compound  symmetry  theory  volume [Å³/atom]
Ba2HgSnH8  P4mm  PBE+D3(BJ)  14
Li6CSe  #187  SevenNet-l3i5 (machine-learned potential)  14